Simulation summary

LDA run on GaCo11 [P-3m1], compare: mixture finished: V0 (LDA) = 10.20 Å³ per atom, formation energy in the local density approximation = -0.038 eV per atom, maximum local magnetic moment (LDA) = 1.57 μ_B